First-principles data

Crystal & Symmetry & Theory & Cell volume per atom [Å3/atom] \\
\hline
PbGe2S3 & Cmc21 & vdW-DF3-opt2 & 22.5 \\
CsKLiGaF$_6$ & P4$_2$/mmc & DFT-r2SCAN & 14.1 \\
La$_2$(CN$_2$)NBr & Cmmm & DFT-r2SCAN & 18.8 \\
BiInS2 & R-3m & DFT-r2SCAN & 26.2 \\